Computed values

Compound; Symmetry; Case; Method; Result; experiment
cubic BP; -; -; PBE; "VRH Poisson's ratio 0.127; H_V (empirical estimate) 24.42 GPa; aggregate compressional wave velocity V_P 11.33 km s⁻¹; polycrystalline shear wave velocity 7.410 km s⁻¹; elastic-constant Debye temperature T_D 1063 K"; Poisson's ratio = 0.19, Knoop hardness = 35.3 GPa, Debye temperature = 985 K
Ga1 Sb1; I4̄m2, #119; P = 1.5 GPa; PBEsol; volume 22.3 Å³/atom; -
Al1 As2 Ga3 Sb2; Pmm2, #25; -; SevenNet-0 (machine-learned potential); formation energy -0.25 eV/atom; -
Ga1 S1 Se1 Tl1; P3m1, #156; -; PET-OMAD-S+D3(BJ) (machine-learned potential); volume 24.3 Å³/atom; -
La1 O6 Pb2 Ta1; R3̄, #148; -; HSE06@PBE; theoretical minimum direct band gap 4.054 eV; -
C6 Co9 Gd2; P6/mmm, #191; -; PBE+U; volume 10.6 Å³/atom; -
Hf2TiCN2; I4/mmm; -; PBEsol; "density of states within about 0.2 eV of the Fermi energy 0.270 states/eV per atom; direction-averaged Drude plasma frequency 6.290 eV; ab-plane unscreened plasma frequency 7.239 eV; free-carrier plasma energy in the c direction 3.724 eV; direction-averaged ρλ 10.07 10⁻¹⁶ Ω m²; ρλ perpendicular to the c-axis 7.892 10⁻¹⁶ Ω m²"; -
Ag2 Ni1 Sn1; Fm3̄m, #225; P = 6 GPa; PBEsol; volume 15.6 Å³/atom; -